## tetragonal AuCuSn [No. 139], r2SCAN-optimized geometry
HSE06 + Boltzmann transport with a constant relaxation time results
remark: the same calculation in r2SCAN missed its lab check on Hall coefficients for a constant mean free path
ordinary weak-field Hall coefficient at 295 K (negative if electron-like) (field along a): -1.03 ×10⁻¹⁰ m³/C
ordinary weak-field Hall coefficient at 295 K (negative if electron-like) (field along c): -0.545 ×10⁻¹⁰ m³/C
ordinary weak-field Hall coefficient at 295 K (negative if electron-like) (averaged over directions): -0.870 ×10⁻¹⁰ m³/C

## 3R-tantalum carbosulfide [No. 166], r2SCAN-optimized geometry
LAK + Boltzmann transport with a constant mean free path results
remark: the same calculation in r2SCAN missed its lab check; without dispersion, so weakly bound layers or chains may lie too far apart; so anisotropic that a polycrystal's value can lie far from the mean; numerically unsure, as it hardly conducts in one direction
ordinary weak-field Hall coefficient at 295 K (negative if electron-like) (field along a): 6.38 ×10⁻¹⁰ m³/C
ordinary weak-field Hall coefficient at 295 K (negative if electron-like) (field along c): -1.71 ×10⁻¹⁰ m³/C
ordinary weak-field Hall coefficient at 295 K (negative if electron-like) (averaged over directions): 3.68 ×10⁻¹⁰ m³/C

## cubic CdLi2Pb [No. 225]
r2SCAN + Boltzmann transport with electron-phonon scattering results
remark: this method missed its lab check on Hall coefficients for a constant mean free path; may not be converged
ordinary weak-field Hall coefficient at 295 K (negative if electron-like): 0.092 ×10⁻¹⁰ m³/C
phonon-limited Hall mobility at 295 K: 0.49 cm²/(V s)

## rhombohedral Rh3S2Tl2 [No. 166], r2SCAN-optimized geometry
r2SCAN + spin-orbit coupling + Boltzmann transport with a constant mean free path results
remark: the same calculation in r2SCAN missed its lab check
ordinary weak-field Hall coefficient at 295 K (negative if electron-like) (field along a): 4.25 ×10⁻¹⁰ m³/C
ordinary weak-field Hall coefficient at 295 K (negative if electron-like) (field along c): 7.77 ×10⁻¹⁰ m³/C
ordinary weak-field Hall coefficient at 295 K (negative if electron-like) (averaged over directions): 5.42 ×10⁻¹⁰ m³/C

## trigonal Al2CaSi2 [No. 164], r2SCAN-optimized geometry
r2SCAN + Boltzmann transport with a constant mean free path results
remark: this method missed its lab check; a component's sign depends on the scattering that is assumed; may not be converged; the bands' parts of the mean Hall coefficient nearly cancel, so unequal scattering could change even its sign; so anisotropic that a polycrystal's value can lie far from the mean
ordinary weak-field Hall coefficient at 295 K (negative if electron-like) (field along a): -1.23 ×10⁻¹⁰ m³/C
ordinary weak-field Hall coefficient at 295 K (negative if electron-like) (field along c): -32.2 ×10⁻¹⁰ m³/C
ordinary weak-field Hall coefficient at 295 K (negative if electron-like) (averaged over directions): -11.6 ×10⁻¹⁰ m³/C

## orthorhombic tantalum nickel selenide, r²SCAN geometry, a < b < c setting
r2SCAN + spin-orbit coupling + Boltzmann transport with a constant relaxation time results
remark: the same calculation in r2SCAN missed its lab check on Hall coefficients for a constant mean free path; without dispersion, so weakly bound layers or chains may lie too far apart; the mean Hall coefficient's sign depends on the scattering that is assumed; so anisotropic that a polycrystal's value can lie far from the mean
ordinary weak-field Hall coefficient at 295 K (negative if electron-like) (field along a): 9.58 ×10⁻¹⁰ m³/C
ordinary weak-field Hall coefficient at 295 K (negative if electron-like) (field along b): 180 ×10⁻¹⁰ m³/C
ordinary weak-field Hall coefficient at 295 K (negative if electron-like) (field along c): -41.8 ×10⁻¹⁰ m³/C
ordinary weak-field Hall coefficient at 295 K (negative if electron-like) (averaged over directions): 49.1 ×10⁻¹⁰ m³/C

## hexagonal La3Sb5Zr [No. 193], r2SCAN-optimized geometry
r2SCAN + spin-orbit coupling + Boltzmann transport with a constant mean free path results
remark: the same calculation in r2SCAN missed its lab check; without dispersion, so weakly bound layers or chains may lie too far apart; may not be converged; so anisotropic that a polycrystal's value can lie far from the mean
ordinary weak-field Hall coefficient at 295 K (negative if electron-like) (field along a): 6.91 ×10⁻¹⁰ m³/C
ordinary weak-field Hall coefficient at 295 K (negative if electron-like) (field along c): 8.65 ×10⁻¹⁰ m³/C
ordinary weak-field Hall coefficient at 295 K (negative if electron-like) (averaged over directions): 7.49 ×10⁻¹⁰ m³/C

## Zr5Sn3S [P63/mcm], r2SCAN structure
r2SCAN + spin-orbit coupling + Boltzmann transport with a constant mean free path results
remark: the same calculation in r2SCAN missed its lab check; a component's sign depends on the scattering that is assumed; so anisotropic that a polycrystal's value can lie far from the mean
ordinary weak-field Hall coefficient at 295 K (negative if electron-like) (field along a): 0.562 ×10⁻¹⁰ m³/C
ordinary weak-field Hall coefficient at 295 K (negative if electron-like) (field along c): 4.00 ×10⁻¹⁰ m³/C
ordinary weak-field Hall coefficient at 295 K (negative if electron-like) (averaged over directions): 1.71 ×10⁻¹⁰ m³/C

## monoclinic Li2N5Ta3 [No. 12], r2SCAN-relaxed structure, b < c < a
LAK + Boltzmann transport with a constant relaxation time results
remark: the same calculation in r2SCAN missed its lab check on Hall coefficients for a constant mean free path; so anisotropic that a polycrystal's value can lie far from the mean
ordinary weak-field Hall coefficient at 295 K (negative if electron-like) (averaged over directions): -3.28 ×10⁻¹⁰ m³/C

## orthorhombic Ca4Ge3Ni4 [No. 63], r²SCAN geometry, a < b < c setting
r2SCAN + spin-orbit coupling + Boltzmann transport with a constant mean free path results
remark: the same calculation in r2SCAN missed its lab check; so anisotropic that a polycrystal's value can lie far from the mean
ordinary weak-field Hall coefficient at 295 K (negative if electron-like) (field along a): -26.7 ×10⁻¹⁰ m³/C
ordinary weak-field Hall coefficient at 295 K (negative if electron-like) (field along b): 0.918 ×10⁻¹⁰ m³/C
ordinary weak-field Hall coefficient at 295 K (negative if electron-like) (field along c): 7.42 ×10⁻¹⁰ m³/C
ordinary weak-field Hall coefficient at 295 K (negative if electron-like) (averaged over directions): -6.11 ×10⁻¹⁰ m³/C

## tetragonal Al3B2Ru4 [No. 123], r2SCAN-optimized geometry
r2SCAN + spin-orbit coupling + Boltzmann transport with a constant mean free path results
remark: the same calculation in r2SCAN missed its lab check; the mean Hall coefficient's sign depends on the scattering that is assumed; so anisotropic that a polycrystal's value can lie far from the mean
ordinary weak-field Hall coefficient at 295 K (negative if electron-like) (field along a): 3.22 ×10⁻¹⁰ m³/C
ordinary weak-field Hall coefficient at 295 K (negative if electron-like) (field along c): -7.86 ×10⁻¹⁰ m³/C
ordinary weak-field Hall coefficient at 295 K (negative if electron-like) (averaged over directions): -0.474 ×10⁻¹⁰ m³/C

## AuGa [Pnma], r2SCAN structure, axes b < a < c
LAK + Boltzmann transport with a constant mean free path results
remark: the same calculation in r2SCAN missed its lab check; so anisotropic that a polycrystal's value can lie far from the mean
ordinary weak-field Hall coefficient at 295 K (negative if electron-like) (field along a): 0.739 ×10⁻¹⁰ m³/C
ordinary weak-field Hall coefficient at 295 K (negative if electron-like) (field along b): -1.15 ×10⁻¹⁰ m³/C
ordinary weak-field Hall coefficient at 295 K (negative if electron-like) (field along c): -0.189 ×10⁻¹⁰ m³/C
ordinary weak-field Hall coefficient at 295 K (negative if electron-like) (averaged over directions): -0.199 ×10⁻¹⁰ m³/C